DFT results

Task: estimate the r2SCAN result for a F_i center in cubic La2O3 [Ia-3, No. 206].
Answer: F–La nearest-neighbour bond length for charge -1 2.49 Å